Computed values

HSE06+BSE gives RbY2InS4 in P-6m2, #187 (under biaxial strain of +2% in the (11-20) plane, other dimensions fixed) a binding energy of the lowest direct exciton of 0.398 eV, an energy of the lowest bright exciton of 2.640 eV and a refractive index at 589 nm with excitons of 2.798.
r2SCAN+SOC gives SrAg2GaGe in I4mm, #107 a calculated band gap of 0.00 eV.
vdW-DF2 predicts that Sr2AuO2I in R-3m, #166 has a lowest optical phonon at the zone centre (negative if imaginary) of 48.56 cm⁻¹.
EAM (force field) gives TiW2Co in Imm2, #44 (remark: without LO-TO splitting) a highest zone-center phonon of 300 cm⁻¹.
optB86b-vdW predicts that Cs2PbCl6 in P-3m1 has a calculated band gap of 1.17 eV.
PBEsol gives BaZn3Si in I4mm, #107 a phonon-limited resistivity at 300 K of 24.5 μΩ cm.
OFR2 gives MgZn4SeTe4 in R3m a calculated band gap of 1.03 eV.
PBEsol gives Zr2InN in R-3m, #166 a volume of 17.1 Å³ per atom.
r2SCAN predicts that TaRh in Pmma, #51 (lattice parameters set to MoRh values) has a density of states within about 0.2 eV of the Fermi level of 0.797 states/eV per atom and a mean Fermi velocity of 4.693 10⁵ m/s.
PBEsol predicts that Er2ScInO in P4/mmm, #123 (remark: doubtful) has a formation energy of -1.58 eV per atom.
r2SCAN+SOC gives cubic BaFeO3 in Pm-3m, #221 a density of states within about 0.4 eV of the Fermi level of 0.181 states/eV per atom, a largest spin moment on one atom of 3.450 μB and a largest orbital moment on one atom, in size of 0.015 μB.
r2SCAN+D3(BJ)-ATM predicts that Nb2N2SO in P-1, #2 has an energy of mixing from NbNO and NbNS in the P21/c structure of 54.85 meV/atom.